First-principles data

We ran LAK on r2SCAN geometries on an O atom (bonded to 2 In and 1 Zn; 3.60 Å from the defect) at an O vacancy (charge 0; the missing O was bonded to 4 In; nearest metals In at 2.0 Å, In at 2.1 Å, In at 2.5 Å, In at 2.7 Å and Ga at 3.4 Å) in amorphous In-Ga-Zn-O (In:Ga:Zn = 4:1:1) (remark: such values missed their lab check; a learned potential made the glass) and found that its ¹⁷O NMR quadrupolar coupling parameter C_Q is 3.66 MHz. When an O atom (bonded to 1 Ga and 3 Zn; 3.69 Å from the defect) at interstitial H (charge +1; as a hydroxyl; nearest metals Zn at 2.4 Å, Zn at 2.4 Å, Zn at 2.6 Å, Ga at 2.7 Å and Zn at 2.7 Å) in a-Ga-Zn-O (cation ratio Ga:Zn = 1:1) is calculated with DFT (r2SCAN) (remark: such values missed their lab check; a learned potential made the glass; includes a lasting rearrangement of the glass), the ¹⁷O NMR quadrupolar coupling parameter C_Q is -3.23 MHz and the quadrupolar asymmetry parameter η$_Q$ is 0.64. We ran DFT (r2SCAN) on an O atom (bonded to 3 In and 1 Zn; 3.81 Å from the defect) at interstitial H (charge -1; as a hydroxyl; nearest metals Zn at 2.3 Å, In at 2.5 Å, Zn at 2.5 Å, In at 2.7 Å and In at 3.0 Å) in amorphous In-Ga-Zn-O (In:Ga:Zn = 3:1:1) (remark: such values missed their lab check; a learned potential made the glass; metals trap two of the electrons, and in HSE06 such forms are almost never as stable as charge +1) and found that its ¹⁷O NMR quadrupolar coupling parameter C_Q is 1.69 MHz and its quadrupolar asymmetry parameter η$_Q$ is 0.82. We ran HSE06 on r2SCAN geometries on an O atom (bonded to 3 Ga; 3.95 Å from the defect) at interstitial H (charge -1; as a hydroxyl; nearest metals Zn at 2.4 Å, Ga at 2.5 Å, In at 2.6 Å, Zn at 2.7 Å and Zn at 2.7 Å) in amorphous In-Ga-Zn oxide (In:Ga:Zn = 1:4:1) (remark: such values missed their lab check; a learned potential made the glass; it may ionize in a larger cell; metals trap two of the electrons, and in HSE06 such forms are almost never as stable as charge +1) and found that its ¹⁷O NMR quadrupolar coupling parameter C_Q is 4.40 MHz. We ran HSE06 on r2SCAN geometries on an O atom (bonded to 1 In, 1 Ga and 1 Zn; 3.84 Å from the defect) at interstitial H (charge +1; as a hydroxyl; nearest metals Ga at 2.2 Å, Ga at 2.4 Å, Zn at 2.5 Å, In at 3.0 Å and In at 3.0 Å) in amorphous In-Ga-Zn-O (In:Ga:Zn = 3:2:1) (remark: such values missed their lab check; a learned potential made the glass) and found that its ¹⁷O NMR quadrupolar coupling parameter C_Q is 4.59 MHz. When an O atom (bonded to 4 In; 3.34 Å from the defect) at interstitial H (charge -1; as H on metal; nearest metals In at 1.8 Å, In at 2.2 Å, In at 2.8 Å, In at 3.0 Å and In at 3.3 Å) in a-In-Zn-O (cation ratio In:Zn = 5:1) is calculated with LAK on r2SCAN geometries (remark: such values missed their lab check; a learned potential made the glass; the structure isn't a minimum in HSE06; usually not the lowest form at this charge), the ¹⁷O NMR quadrupolar coupling parameter C_Q is 3.28 MHz. We ran LAK on r2SCAN geometries on an O atom (bonded to 3 Ga at 1.81 to 1.92 Å) in amorphous Ga-Zn oxide (Ga:Zn = 5:1) (defect-free, quenched sample 7) (remark: such values missed their lab check; a learned potential made the glass) and found that its ¹⁷O NMR quadrupolar coupling parameter C_Q is 4.42 MHz. We ran DFT (r2SCAN) on an O atom (bonded to 3 In and 1 Ga; 3.00 Å from the defect) at interstitial H (charge -1; as a hydroxyl; nearest metals In at 2.3 Å, In at 2.4 Å, In at 2.7 Å, In at 2.9 Å and In at 2.9 Å) in a-In-Ga-O (cation ratio In:Ga = 3:1) (remark: such values missed their lab check; a learned potential made the glass; metals trap two of the electrons, and in HSE06 such forms are almost never as stable as charge +1) and found that its ¹⁷O NMR quadrupolar coupling parameter C_Q is -1.94 MHz and its quadrupolar asymmetry parameter η$_Q$ is 0.60. When an O atom (bonded to 2 Ga and 1 Zn; 2.51 Å from the defect) at an O vacancy holding two H (charge 0; as two H on metals; the missing O was bonded to 1 In, 2 Ga and 1 Zn; nearest metals Ga at 2.0 Å, Ga at 2.2 Å, In at 2.3 Å, Zn at 2.8 Å and Ga at 3.4 Å) in amorphous In-Ga-Zn-O (In:Ga:Zn = 2:3:1) is calculated with LAK on r2SCAN geometries (remark: such values missed their lab check; a learned potential made the glass), the ¹⁷O NMR quadrupolar coupling parameter C_Q is 4.18 MHz. When an O atom (bonded to 2 In and 2 Ga; 2.78 Å from the defect) at interstitial H (charge +1; as a hydroxyl; nearest metals In at 2.5 Å, Ga at 2.6 Å, In at 2.6 Å, Ga at 2.8 Å and In at 2.8 Å) in amorphous In-Ga oxide (In:Ga = 2:1) is calculated with HSE06 on r2SCAN geometries (remark: such values missed their lab check; a learned potential made the glass), the ¹⁷O NMR quadrupolar coupling parameter C_Q is 3.32 MHz. We ran LAK on r2SCAN geometries on an O atom (bonded to 2 In and 2 Ga at 1.89 to 2.32 Å) in amorphous In-Ga-Zn-O (In:Ga:Zn = 1:3:2) (quenched structure 6, no defects) (remark: such values missed their lab check; a learned potential made the glass) and found that its ¹⁷O NMR quadrupolar coupling parameter C_Q is -2.87 MHz. We ran LAK on r2SCAN geometries on an O atom (bonded to 4 Zn; 3.91 Å from the defect) at interstitial H (charge +1; as a hydroxyl; nearest metals Zn at 2.2 Å, Zn at 2.4 Å, Zn at 2.4 Å, Zn at 2.7 Å and In at 2.7 Å) in a-In-Zn-O (cation ratio In:Zn = 1:5) (remark: such values missed their lab check; a learned potential made the glass; includes a lasting rearrangement of the glass) and found that its ¹⁷O NMR quadrupolar coupling parameter C_Q is 2.64 MHz. When an O atom (bonded to 3 Ga; 2.89 Å from the defect) (the higher in coupling of 2 such) at interstitial H (charge -1; as a hydroxyl; nearest metals Ga at 2.5 Å, Ga at 2.6 Å, Ga at 2.9 Å, Ga at 3.2 Å and Ga at 3.2 Å) in Ga$_2$O$_3$ (amorphous) is calculated with HSE06 on r2SCAN geometries (remark: such values missed their lab check; a learned potential made the glass; it may ionize in a larger cell; metals trap two of the electrons), the ¹⁷O NMR quadrupolar coupling parameter C_Q is 6.14 MHz. When an O atom (bonded to 1 In and 3 Ga at 1.95 to 2.24 Å) in a-In-Ga-O (cation ratio In:Ga = 1:2) (quenched structure 6, no defects) is calculated with r2SCAN with semicore states (remark: such values missed their lab check; a learned potential made the glass), the ¹⁷O NMR quadrupolar coupling parameter C_Q is -2.41 MHz. When an O atom (neighbours Zn at 1.99 Å (which has 4 O), Zn at 2.00 Å (4 O), In at 2.33 Å (6 O), In at 2.42 Å (6 O), In at 2.58 Å (6 O); 2.69 Å from the defect) at an O vacancy holding one H (charge -1; as H on metal; the missing O was bonded to 1 In and 3 Zn; nearest metals Zn at 2.0 Å, Zn at 2.2 Å, In at 2.2 Å, Zn at 2.4 Å and Zn at 3.2 Å) in amorphous In-Ga-Zn oxide (In:Ga:Zn = 2:1:3) is calculated with HSE06 on r2SCAN geometries (remark: such values missed their lab check; a learned potential made the glass; it may ionize in a larger cell; metals trap two of the electrons, and in HSE06 such forms are almost never as stable as charge +1; the sign means little, as η is near 1), the ¹⁷O NMR quadrupolar coupling parameter C_Q is 1.97 MHz and the quadrupolar asymmetry parameter η$_Q$ is 0.97. When an O atom (neighbours Ga at 1.82 Å (which has 4 O), Zn at 1.90 Å (3 O), Zn at 1.95 Å (4 O); 3.13 Å from the defect) at an O vacancy (charge 0; the missing O was bonded to 3 Zn; nearest metals Zn at 1.6 Å, Zn at 1.7 Å, Zn at 2.1 Å, Zn at 3.0 Å and Zn at 3.0 Å) in amorphous In-Ga-Zn oxide (In:Ga:Zn = 1:1:4) is calculated with LAK on r2SCAN geometries (remark: such values missed their lab check; a learned potential made the glass; the sign means little, as η is near 1), the ¹⁷O NMR quadrupolar coupling parameter C_Q is -4.30 MHz and the quadrupolar asymmetry parameter η$_Q$ is 0.91. When an O atom (bonded to 1 In and 2 Ga; 3.20 Å from the defect) at an O vacancy (charge 0; the missing O was bonded to 1 In and 2 Ga; nearest metals Ga at 1.3 Å, Ga at 1.8 Å, In at 2.4 Å, Ga at 3.3 Å and Ga at 3.6 Å) in a-In-Ga-O (cation ratio In:Ga = 1:5) is calculated with LAK on r2SCAN geometries (remark: such values missed their lab check; a learned potential made the glass), the ¹⁷O NMR quadrupolar coupling parameter C_Q is 4.66 MHz. When an O atom (bonded to 1 In, 1 Ga and 1 Zn; 3.84 Å from the defect) at an O vacancy holding one H (charge -1; as H on metal; the missing O was bonded to 2 In, 1 Ga and 1 Zn; nearest metals In at 1.7 Å, Ga at 2.0 Å, In at 2.4 Å, Zn at 2.7 Å and Zn at 3.4 Å) in low-density a-InGaZnO$_4$ model with ρ = 4.75 g·cm⁻³ is calculated with HSE06 on r2SCAN geometries (remark: such values missed their lab check; a learned potential made the glass; it may ionize in a larger cell; metals trap two of the electrons, and in HSE06 such forms are almost never as stable as charge +1), the ¹⁷O NMR quadrupolar coupling parameter C_Q is 4.92 MHz. We ran LAK on r2SCAN geometries on an O atom (bonded to 1 Ga and 3 Zn at 1.83 to 2.04 Å) in a-Ga-Zn-O (cation ratio Ga:Zn = 1:5) (quenched structure 6, no defects) (remark: such values missed their lab check; a learned potential made the glass) and found that its ¹⁷O NMR quadrupolar coupling parameter C_Q is 2.65 MHz. We ran DFT (r2SCAN) on an O atom (bonded to 2 In and 1 Ga; 3.86 Å from the defect) at an O vacancy holding one H (charge -1; as H on metal; the missing O was bonded to 3 In and 1 Ga; nearest metals Ga at 1.7 Å, In at 2.0 Å, In at 2.4 Å, In at 2.7 Å and In at 2.9 Å) in a-In-Ga-O (cation ratio In:Ga = 1:1) (remark: such values missed their lab check; a learned potential made the glass; the structure isn't a minimum in HSE06; it may ionize in a larger cell; metals trap two of the electrons, and in HSE06 such forms are almost never as stable as charge +1) and found that its ¹⁷O NMR quadrupolar coupling parameter C_Q is 4.65 MHz and its quadrupolar asymmetry parameter η$_Q$ is 0.32. When an O atom (bonded to 2 In and 2 Zn; 3.06 Å from the defect) at interstitial H (charge -1; as H on metal; nearest metals Zn at 1.6 Å, Zn at 1.9 Å, Ga at 2.5 Å, Zn at 2.6 Å and Ga at 3.0 Å) in amorphous In-Ga-Zn-O (In:Ga:Zn = 1:1:2) is calculated with LAK on r2SCAN geometries (remark: such values missed their lab check; a learned potential made the glass; usually not the lowest form at this charge; the sign means little, as η is near 1), the ¹⁷O NMR quadrupolar coupling parameter C_Q is -2.85 MHz. We ran HSE06 on r2SCAN geometries on an O atom (bonded to 1 Ga and 2 Zn; to 1 Ga and 3 Zn without the defect; 3.05 Å from the defect) at an O vacancy holding one H (charge -1; as H on metal; the missing O was bonded to 2 Ga and 2 Zn; nearest metals Ga at 1.6 Å, Ga at 2.1 Å, Zn at 2.4 Å, Zn at 3.3 Å and Zn at 3.4 Å) in a-Ga-Zn-O (cation ratio Ga:Zn = 2:1) (remark: such values missed their lab check; a learned potential made the glass; metals trap two of the electrons; includes a lasting rearrangement of the glass) and found that its ¹⁷O NMR quadrupolar coupling parameter C_Q is 4.26 MHz. When an O atom (bonded to 3 In; 3.61 Å from the defect) at an O vacancy (charge 0; the missing O was bonded to 3 In; nearest metals In at 2.1 Å, In at 2.2 Å, In at 2.8 Å, In at 3.6 Å and In at 3.6 Å) in amorphous In-Ga-Zn-O (In:Ga:Zn = 10:1:1) is calculated with DFT (r2SCAN) (remark: such values missed their lab check; a learned potential made the glass; it may ionize in a larger cell; includes a lasting rearrangement of the glass), the ¹⁷O NMR quadrupolar coupling parameter C_Q is 5.00 MHz and the quadrupolar asymmetry parameter η$_Q$ is 0.58. When an O atom (of a hydroxyl; neighbours Ga at 1.87 Å (which has 4 O), In at 2.18 Å (5 O); H at 0.990 Å; 0.99 Å from the defect) at interstitial H (charge +1; as a hydroxyl; nearest metals In at 2.5 Å, Ga at 2.5 Å, Zn at 2.9 Å, In at 2.9 Å and In at 3.1 Å) in amorphous In-Ga-Zn oxide (In:Ga:Zn = 5:1:3) is calculated with DFT (r2SCAN) (remark: such values missed their lab check; a learned potential made the glass; includes a lasting rearrangement of the glass), the ¹⁷O NMR quadrupolar coupling parameter C_Q is 4.82 MHz and the quadrupolar asymmetry parameter η$_Q$ is 0.77. We ran r2SCAN with semicore states on an O atom (bonded to 4 In at 2.06 to 2.51 Å) in a-In-Zn-O (cation ratio In:Zn = 1:1) (quenched structure 5, no defects) (remark: such values missed their lab check; a learned potential made the glass) and found that its ¹⁷O NMR quadrupolar coupling parameter C_Q is -2.39 MHz. We ran DFT (r2SCAN) on an O atom (neighbours Ga at 1.82 Å (which has 4 O), Ga at 1.85 Å (4 O), In at 2.30 Å (4 O); 3.62 Å from the defect) at an O vacancy (charge 0; the missing O was bonded to 1 In and 3 Ga; nearest metals Ga at 1.4 Å, In at 2.0 Å, Ga at 2.3 Å, Ga at 2.6 Å and Ga at 3.5 Å) in amorphous In-Ga-Zn-O (In:Ga:Zn = 1:2:1) (remark: such values missed their lab check; a learned potential made the glass) and found that its ¹⁷O NMR quadrupolar coupling parameter C_Q is 5.78 MHz and its quadrupolar asymmetry parameter η$_Q$ is 0.72. We ran HSE06 on r2SCAN geometries on an O atom (bonded to 1 Ga and 3 Zn; 2.88 Å from the defect) at an O vacancy (charge +2; the missing O was bonded to 1 Ga and 3 Zn; nearest metals Zn at 2.5 Å, Zn at 2.7 Å, Zn at 2.8 Å, Zn at 2.9 Å and Ga at 3.0 Å) in a-Ga-Zn-O (cation ratio Ga:Zn = 1:2) (remark: such values missed their lab check; a learned potential made the glass; includes a lasting rearrangement of the glass) and found that its ¹⁷O NMR quadrupolar coupling parameter C_Q is 3.61 MHz. When an O atom (bonded to 3 In and 1 Zn at 1.97 to 2.27 Å) in a-In-Zn-O (cation ratio In:Zn = 2:1) (quenched structure 4, no defects) is calculated with LAK on r2SCAN geometries (remark: such values missed their lab check; a learned potential made the glass), the ¹⁷O NMR quadrupolar coupling parameter C_Q is -2.04 MHz. When an O atom (bonded to 4 Zn; 3.26 Å from the defect) at an O vacancy holding one H (charge +1; as H on metal; the missing O was bonded to 1 Ga and 3 Zn; nearest metals Zn at 1.8 Å, Zn at 1.8 Å, Zn at 2.7 Å, Zn at 2.9 Å and Ga at 2.9 Å) in amorphous In-Ga-Zn oxide (In:Ga:Zn = 1:3:6) is calculated with DFT (r2SCAN) (remark: such values missed their lab check; a learned potential made the glass; includes a lasting rearrangement of the glass), the ¹⁷O NMR quadrupolar coupling parameter C_Q is -1.50 MHz and the quadrupolar asymmetry parameter η$_Q$ is 0.55.